DFT results

r2SCAN meta-GGA predicts that a (010)-oriented O<sub>2</sub>S<sub>3</sub>Sb<sub>2</sub>Sr<sub>2</sub> surface in C2/m (terminated by O2S3Sb2Sr2 over O2S3Sb2Sr2) has a workfunction of 3.4 eV.
r2SCAN meta-GGA predicts that a (001)-oriented AlFe<sub>2</sub>Ge surface in P4/mmm (terminated by a half-occupied layer of AlGe over 2 Fe) has a surface energy per unit area of 1.7 J/m2.
r2SCAN+rVV10 with HSE06 band edges predicts that substitutional Al on the Ge site in GeO<sub>4</sub>Pd in C2/m has a no. of unpaired e⁻ (charge +1) of 2, a no. of unpaired e⁻ (charge 0) of 1 and a no. of unpaired e⁻ (charge -1) of 0.00.
DD-RSH-CAM gives interstitial H in X1-La<sub>2</sub>O<sub>5</sub>Si (remark: further charges may be stable) a (+/-) charge transition level above the VBM of 5.04 eV and a (+/-) charge transition level below the CBM of 2.67 eV.
r2SCAN+rVV10 with HSE06 band edges predicts that a Cd vacancy in CdTe<sub>3</sub>Zn<sub>2</sub> in Cc (in the growth that favours it most) (remark: further charges may be stable) has a formation energy with the Fermi level at midgap of 0.61 eV.
r2SCAN with HSE06 band edges gives a Zn-on-Sn antisite defect in F<sub>6</sub>SnZn in R-3 (remark: further charges may be stable) a no. of unpaired e⁻ (charge 0) of 2, a no. of unpaired e⁻ (charge -1) of 1 and a no. of unpaired e⁻ (charge -2) of 0.00.
r2SCAN meta-GGA gives the (100) surface of MnGaAl in P42/mmc (ending in half a plane of GaAl over Mn2GaAl) a surface relaxation Δz of the outer Ga atoms (relative to the slab center, outward positive) of 0.00 Å and a surface relaxation Δz of the outer Al atoms (relative to the slab center, outward positive) of 0.01 Å.
HSE06 hybrid DFT gives substitutional N on the Se site in beta-SeSn in Cmcm (remark: By its imaginary polar vibration the perfect crystal would distort at 0 K, and these numbers are for the undistorted form) a (0/-) charge transition level above the VBM of 0.00 eV and a (0/-) charge transition level below the CBM of 0.48 eV.